Simulation summary

According to SevenNet-0+D3(BJ) (machine-learned potential), HgMg3Te2Se2 in Amm2 has a bulk modulus of 43 GPa.
According to MACE-MPA-0 (machine-learned potential), Na2CdBr4 in Cmmm has a lowest optical phonon at the zone centre (negative if imaginary) of 47.29 cm⁻¹.
According to PBEsol, Ti2CB in P-3m1 has a calculated band gap of 0.00 eV.
At the MACE-MPA-0 (machine-learned potential) level, LaNiP in I41md shows a formation energy of -1.19 eV/atom.
At the PET-OMat-S (machine-learned potential) level, InGaAl2N4 in I-42m ((001)-plane biaxial strain: +1.2%) (remark: without LO-TO splitting) shows a highest zone-center phonon frequency of 636 cm-1.
At the WC+SOC level, LiYTe2 in P-3m1 shows a hole mass (harmonic mean over directions) of 0.276 m_e.
According to SCAN+rVV10, ZnLaAg2 in R-3m has a density of states within about 0.2 eV of the Fermi level of 0.684 states/eV per atom and a mean Fermi velocity of 5.179 10⁵ m/s.
At the r2SCAN level, HfSH2 in R3m shows a formation energy of -1.01 eV/atom.